DFT results

At the DFT (r2SCAN) level, Zr2CoP2 [#194] shows a plasma frequency of 2.48 eV, a rms Fermi velocity of 3.99 ×10⁵ m/s, a resistivity times mean free path of 33.6 ×10⁻¹⁶ Ω m², a lowest plasma frequency of 2.21 eV, a highest plasma frequency of 2.96 eV and a resistivity times mean free path along best axis of 22.3 ×10⁻¹⁶ Ω m².